DFT results

crystal, case, theory, remark, result
H loss from adsorbed CoH(PF3)4 to give Co(PF3)4* and H* on the Co/Si termination of CoSi(100) after preadsorption of 5.1 P atoms nm⁻², A = 1.56 nm², rev-vdW-DF2, this method puts whole depositions too far uphill; the surface itself rearranges, reaction energy (each species adsorbed separately) 0.43 eV
amorphous oxide of In and Ga in the atomic ratio 1:1, "O atom (neighbours Ga at 1.82 Å (which has 4 O), Ga at 1.89 Å (4 O), In at 2.18 Å (6 O); 3.84 Å from the defect) at an O vacancy holding one H (charge +1; as H on metal; the missing O was bonded to 1 In and 2 Ga; nearest metals Ga at 1.6 Å, In at 2.2 Å, Ga at 2.8 Å, In at 3.4 Å and Ga at 3.6 Å)", r2SCAN meta-GGA, "not checked against measurements; a learned potential made the glass; includes a lasting rearrangement of the glass; without the cell's charged background, about 0.2 eV higher per unit of positive charge; with the core hole its sign may differ", initial-state O 1s binding-energy shift (relative to its element's mean in the defect-free film) -0.34 eV; initial-state O 1s binding-energy shift (relative to the same atom without the defect) -0.54 eV
"lanthanum and tantalum co-doped tetragonal-phase ZrO2 (P42/nmc), at 6.25% and 6.25% of cation sites, respectively", "epitaxially strained to the (001) plane of the polar phase at +2% biaxial strain, in its own lowest-energy orientation, single Zr28La2Ta2O64 SQS", DFT (PBEsol), "the same calculation in r2SCAN+rVV10 missed its lab check; the tetragonal cell is distorted, and is tetragonal only on average", energy relative to the polar Pca21 film 6.9 meV per formula unit
"one Ti atom on free-standing pristine monolayer 1H-WSe2, at 4% biaxial tension", -, RPBE on r²SCAN+rVV10 geometries, not checked against measurements; may not be converged; a trap on the path costs more to leave; assumes that the spin changes freely, barrier to pass through the sheet from where it lands 0.00 eV